DFT results

Calculations on an H atom (neighbours In at 1.81 Å (which has 4 O), In at 2.08 Å (4 O); nearest O at 2.61 and 2.72 Å) at an O vacancy holding one H (charge +1; as H on metal; the missing O was bonded to 2 In and 1 Zn; nearest metals In at 1.9 Å, In at 2.0 Å, In at 3.2 Å, Zn at 3.4 Å and In at 3.4 Å) in low-density amorphous InGaZnO4 (5.53 g/cm³) with r2SCAN (remark: such values missed their lab check, which had only other elements; a learned potential made the glass; includes a lasting rearrangement of the glass) yield a ²H QCC (C_Q) of 0.060 MHz and a quadrupolar asymmetry parameter ηQ of 0.18.